First-principles data

| Formula | Symmetry | Theory | Result |
|---|---|---|---|
| cadmium zinc oxide (CdZn5O6) | No. 21 | DFT (r2SCAN) | lowest optical-branch frequency at the BZ center (negative for an imaginary mode) 86.33 cm⁻¹; average lattice thermal conductivity at 300 K 16.60 W/m·K; average κ_L at 300 K (isotopically pure) 17.66 W/m·K |
| titanium platinum nickel germanide (Ti2PtNiGe2) | No. 160 | hybrid DFT (HSE06) | lowest optical-branch frequency at the BZ center (negative for an imaginary mode) 113.4 cm⁻¹ |
| D022 Ni3Ta | No. 139 | hybrid DFT (HSE06) | lowest optical-branch frequency at the BZ center (negative for an imaginary mode) 163.2 cm⁻¹ |
| RuPtAl2 intermetallic | No. 123 | DFT (PBEsol) | lowest optical-branch frequency at the BZ center (negative for an imaginary mode) 134.6 cm⁻¹; basal-plane resistivity due to electron-phonon scattering at 300 K 2.952 μΩ·cm; phonon contribution to the c-axis resistivity at 300 K 4.075 μΩ·cm; electron-phonon interaction constant lambda 0.079; electron mean free path at 300 K 70.28 nm |